Computed values

Q: What does r2SCAN+rVV10 give for Y8CAs3Te3 in R-3m?
A: The theoretical Eg^SOC is 0.00 eV.

Task: estimate the DFT (r2SCAN) result for Ni5GaAl2 in I4/mmm.
Answer: formation energy from the elements -0.4 eV per atom